Simulation summary

| Formula | Space group | Case | Method | Remark | Result |
|---|---|---|---|---|---|
| ErSi on top of BAs(110) | - | - | r²SCAN with HSE06 band edges | this method failed a lab check: a barrier's change between two contacts on one III–V crystal; this method failed a lab check: a barrier's change between two nitrides or other such compounds on Si or Ge; 4f levels left out | barrier height ΦBn 1.45 eV; barrier height ΦBp 0.314 eV |
| Ga0.5625In0.4375As/In0.4375Al0.4375Ga0.125As interface (substrate: In0.375Ga0.625As(001)) | - | - | HSE06 + SOC | - | ΔEc (second layer relative to the first layer) 0.423 eV; ΔEv (first layer relative to the second layer) 0.228 eV; theoretical band gap of the first layer 0.723 eV; theoretical band gap of the second layer 1.37 eV |
| Ga0.8125In0.1875N/Ga0.125Al0.875N interface (substrate: Al0.1875Ga0.8125N(10−10)) | - | - | HSE06 + SOC | this method failed a lab check: barrier for holes | ΔEv (first layer relative to the second layer) 0.869 eV |
| FeMnV2 | #225 | non-spin-polarized | r2SCAN meta-GGA | - | E_form -0.02 eV atom⁻¹ |